Calculated properties

crystal, space group, case, functional, result
SrGeS2, "P21/m, no. 11", -, DFT-r2SCAN, average volume per atom 29.2 Å³ per atom
Li10AuN3, "Pmmm, no. 47", -, r2SCAN+rVV10, average electron effective mass 0.37 m0
Zr3Nb6Ge2C7, R-3m, -, "PBEsol, quasi-harmonic to first order", PBEsol linear thermal expansion coefficient along the c axis at 300 K 12.0 ppm/K
lithium trisilicate, "Pbcm, no. 57", -, r2SCAN+rVV10, formation energy -2.91 eV/atom
LaCuSb2, "P4/nmm, no. 129", "wavelength: 633, thickness: 10", DFT-PBEsol, chroma √(a*² + b*²) 4; solar absorptance of a flat surface 45 %; T_vis (10 nm film) 22 %; width of the energy window where the principal components of Re ε differ in sign 0.05 eV
Ba2NiIrI, "P-6m2, no. 187", -, DFT-PBEsol, resistivity ρ at 300 K 101.8 micro-ohm cm
Rb2Pb2Si4O11, "P-1, no. 2", -, DFT-r2SCAN, ion-clamped dielectric constant 2.89; frequency of the lowest-lying optic mode at the zone centre -61 cm-1; highest phonon frequency at Γ with the non-analytical term correction 1173 cm-1
BaZnBi2, "I4/mmm, no. 139", -, "r2SCAN+rVV10, from the optical spectrum", Drude plasma energy ħω_p 3.69 eV
CaZnC3, "P6/mmm, no. 191", -, DFT-PBEsol, average volume per atom 13.6 Å³ per atom
Pd5SbAs, "P4/mmm, no. 123", -, DFT-r2SCAN, solar absorptance of a flat surface 41 %; −Re(ε)/Im(ε) at a wavelength of 800 nm 0.00; optical reflectance for 800 nm light 55 %; visible light transmittance of a film 10 nm thick 25 %; 800 nm reflectivity contrast between light polarizations 6 points
LuAl2B6, "P6/mmm, no. 191", "wavelength: 633, thickness: 10", "PBEsol, from the optical spectrum", Drude plasma energy ħω_p 5.60 eV
Au2BeGaPb, "P4/nmm, no. 129", -, DFT-r2SCAN, average volume per atom 18.9 Å³ per atom
uranium nitride, "R-3m, no. 166", -, time-dependent LDA, position of the main maximum of −Im(1/ε) in TD-DFT 34.7 eV
Ba3Pt3Si, P-62m, -, DFT-r2SCAN, net spin moment 0.00 Bohr magnetons per atom
BaCdSbH, P3m1, -, derived from G0W0 from r2SCAN (with r2SCAN's spin-orbit coupling added), theoretical absolute deviation of the G0W0 bandgap with spin-orbit coupling from 1.7 eV 0.13 eV
CsY3Zn4Te2, "P63/mmc, no. 194", -, DFT-r2SCAN, net spin moment 0.00 Bohr magnetons per atom
Rb7PaTa6O21, "R3, no. 146", -, DFT-HSE06, theoretical electronic band gap 4.13 eV
ReAl4, "Im-3m, no. 229", -, DFT-PBEsol, ωln 16.7 meV; clean-limit London penetration depth 70 nm; coherence length ξ of the defect-free superconductor 51 nm; relative spread of the superconducting gap Δk across the Fermi surface 23 %; λ⟨ω²⟩ 330 meV²
BaIn3Ge, I4mm, -, DFT-r2SCAN, average volume per atom 28.7 Å³ per atom
magnesium indium sulfide, "P-3m1, no. 164", -, DFT-r2SCAN, formation energy -1.02 eV/atom
K6CdTe4, "P63mc, no. 186", -, "r2SCAN, for one domain at 0 K", absolute c-axis piezoelectric strain coefficient d33 39.5 pC/N
BaSbF5, Pbcm, -, DFT-r2SCAN, ion-clamped dielectric constant 2.47; frequency of the lowest-lying optic mode at the zone centre 39 cm-1; highest phonon frequency at Γ with the non-analytical term correction 536 cm-1
La3Po4, "I-43d, no. 220", -, r2SCAN+rVV10, crystal density 8.59 g/cc; signed distance to the hull of all other phases (positive above) 0 meV per atom; cohesive energy Ec 4.75 eV/atom; Fermi-level density of states 1.03 per eV per atom
KAg2As, "P4/nmm, no. 129", "gap: own, wavelength: 589, thickness: 500", r2SCAN with independent particles and r2SCAN's gap, variation of the optical absorption onset with polarisation 1.08 eV; absorption coefficient at 589 nm 18.13 per μm; theoretical maximum solar cell efficiency for a film 500 nm thick 30.6 %; ε∞ (IPA) 9.04